* B2 TiRu in Pm3̄m, +1.5% uniaxial strain along [111]: SCAN DOS near E_F (about ±0.2 eV) 0.210 states/eV per atom, mean Fermi velocity ⟨v_F⟩ 7.603 10⁵ m/s, strain energy 2.746 meV/atom, uniaxial stress (tension positive) 3.761 GPa
* Sr₂Ca₂Sb₂Te in I4/mmm: TPSSh calculated direct band gap 1.054 eV
* Bi₂OS₂ in P4/nmm, -2.25% biaxial strain in the (001) plane: HSE06+D3 cell volume per atom 21.0 A^3/atom
* WTaPd₄ in P4/mmm: EAM (force field) (remark: doubtful: it relaxed to a cell whose proportions differ from the given one's by over 8%) c11 262.0 GPa, c12 71.06 GPa, c13 128.8 GPa, c33 185.9 GPa, c44 49.91 GPa
* SrMgSn2O6 in R3: MS1 cell volume per atom 12.9 A^3/atom
* CdAs₂ in I4₁22, +2% biaxial strain in the (110) plane, other dimensions held: DFT-HSE06 calculated direct band gap 1.440 eV, median energy of optical excitations 3.753 eV, strain energy 6.338 meV/atom, average in-plane stress (tensile positive) 2.088 GPa
* C5FeSe5 in C2/c: r2SCAN+rVV10 formation energy 1.01 eV atom⁻¹
* orthorhombic MgSiN₂, -0.8% uniaxial strain along [001]: PET-OMat-S (machine-learned potential) cell volume per atom 10.8 A^3/atom
* Ti₄PdCu in P4/mmm, on the lattice of Zr4PdCu: DFT-PBEsol c33 56.14 GPa, c44 43.63 GPa, ν_H 0.204, longitudinal wave speed c_L in a polycrystal 4.061 km/s, transverse sound velocity v_t of the polycrystalline aggregate 2.476 km/s, Θ_D (elastic) 304.9 K
* SrGa₂ in P6/mmm, +4.5% uniaxial strain along [1-100]: PBEsol+D3(BJ) DOS near E_F (about ±0.2 eV) 0.575 states/eV per atom, mean Fermi velocity ⟨v_F⟩ 4.661 10⁵ m/s, uniaxial stress (tension positive) 4.454 GPa
* SnH4 in C2/c: DFT (LDA) (remark: doubtful: it relaxed to a cell whose proportions differ from the given one's by over 8%) cell volume per atom 12.5 A^3/atom
* Sr₂Ti₂P₂OF₂ in I4/mmm: r2SCAN+rVV10 formation energy -2.68 eV atom⁻¹
* Zr2In2C in R-3m: DFT-PBEsol lowest optical-branch frequency at the BZ center (negative for an imaginary mode) 50.23 cm⁻¹
* K2SrZn2Se3S in P1, P1 order with 44% unlike pairs: DFT-HSE06 formation energy -1.33 eV atom⁻¹
* Fe₃Ni₂ in P4/mmm, -0.8% uniaxial strain along [100]: DFT-r2SCAN lattice constant c 18.12 angstrom, density 8.382 g/cc, avg. NN distance r_NN 2.486 angstrom, shortest Fe–X distance (X in the first shell) 2.486 angstrom, longest Fe bond length in the first coordination shell 2.633 angstrom, average transverse strain 0.219 %
* ordered Cd₀.₂Zn₀.₈Se₀.₈Te₀.₂ in R3m, +2% biaxial strain in the (0001) plane, other dimensions held: DFT-r2SCAN strain energy 7.471 meV/atom, average in-plane stress (tensile positive) 2.411 GPa